Calculated properties

[r²SCAN+rVV10] Sc₆O₅ (scandium oxide) in C2/m: density of states within about 0.4 eV of the Fermi energy = 0.480 states/eV per atom